Formula, System, Theory, Remark, Result
amorphous In-Zn oxide (In:Zn = 2:1), "In atom (bonded to 5 O; 3.64 Å from the defect) at an O vacancy with one H 4.4 Å away (charge -1; as H on metal; the missing O was bonded to 2 In and 2 Zn; the metals nearest to the vacant site are In at 1.8 Å, In at 2.0 Å, Zn at 2.2 Å, Zn at 3.2 Å and In at 3.5 Å)", LAK on r2SCAN geometries, "such values missed their lab check, which had only other elements; a learned potential made the glass; the structure isn't a minimum in HSE06; it may ionize in a larger cell; metals trap two of the electrons, and in HSE06 such forms are almost never as stable as charge +1", ¹¹⁵In nuclear quadrupole coupling constant (C_Q) -246 MHz
amorphous In-Ga oxide (In:Ga = 2:1), "In atom (bonded to 5 O; 3.33 Å from the defect) at interstitial H (charge +1; as a hydroxyl; nearest metals In at 2.5 Å, In at 2.6 Å, Ga at 2.6 Å, In at 3.0 Å and In at 3.3 Å)", r²SCAN, "such values missed their lab check, which had only other elements; a learned potential made the glass", ¹¹⁵In nuclear quadrupole coupling constant (C_Q) -212 MHz; asymmetry parameter of the nuclear quadrupole interaction 0.58
non-crystalline In-Ga oxide of metal composition In:Ga = 1:1, "In atom (bonded to 5 O; 3.63 Å from the defect) at an O vacancy (charge 0; the missing O was bonded to 3 In and 1 Ga; nearest metals In at 1.7 Å, Ga at 1.8 Å, In at 2.2 Å, In at 2.6 Å and Ga at 3.0 Å)", HSE06 on r2SCAN geometries, "such values missed their lab check, which had only other elements; a learned potential made the glass", ¹¹⁵In nuclear quadrupole coupling constant (C_Q) -131 MHz
amorphous In2O3 (a-In2O3), "In atom (bonded to 6 O at 2.06 to 2.51 Å), defect-free, melt-quenched sample 6", r2SCAN with semicore states, "such values missed their lab check, which had only other elements; a learned potential made the glass; the sign means little, as η is near 1", ¹¹⁵In nuclear quadrupole coupling constant (C_Q) 267 MHz
amorphous InGaZnO4 (cooled at 3 K/ps), "In atom (bonded to 5 O; 2.65 Å from the defect) at an O vacancy holding two H (charge +2; as one H on metal and a hydroxyl; the missing O was bonded to 2 In and 2 Zn; nearest metals In at 2.1 Å, In at 2.1 Å, Zn at 2.2 Å, Zn at 2.5 Å and Ga at 3.4 Å)", HSE06 on r2SCAN geometries, "such values missed their lab check, which had only other elements; a learned potential made the glass", ¹¹⁵In nuclear quadrupole coupling constant (C_Q) -287 MHz
non-crystalline In-Zn oxide of metal composition In:Zn = 1:1, "In atom (neighbours O at 2.05, 2.11, 2.12, 2.22 and 2.41 Å; nearest metal Zn at 3.01 Å; 2.38 Å from the defect) at interstitial H (charge +1; as a hydroxyl; nearest metals In at 2.4 Å, Zn at 2.4 Å, In at 2.7 Å, Zn at 2.7 Å and In at 2.7 Å)", LAK on r2SCAN geometries, "such values missed their lab check, which had only other elements; a learned potential made the glass", ¹¹⁵In nuclear quadrupole coupling constant (C_Q) -264 MHz; asymmetry parameter of the nuclear quadrupole interaction 0.75
amorphous In-Ga-Zn oxide (In:Ga:Zn = 2:1:3), "In atom (bonded to 5 O; to 6 O without the defect; 2.34 Å from the defect) at an O vacancy (charge 0; the missing O was bonded to 3 In and 1 Zn; nearest metals In at 2.2 Å, In at 2.3 Å, Zn at 2.4 Å, Zn at 3.2 Å and Zn at 3.2 Å)", HSE06 on r2SCAN geometries, "such values missed their lab check, which had only other elements; a learned potential made the glass; it may ionize in a larger cell; includes a lasting rearrangement of the glass", ¹¹⁵In nuclear quadrupole coupling constant (C_Q) -256 MHz
non-crystalline In-Zn oxide of metal composition In:Zn = 5:1, "In atom (bonded to 5 O at 2.05 to 2.19 Å), defect-free, melt-quenched sample 7", LAK on r2SCAN geometries, "such values missed their lab check, which had only other elements; a learned potential made the glass; the sign means little, as η is near 1", ¹¹⁵In nuclear quadrupole coupling constant (C_Q) 162 MHz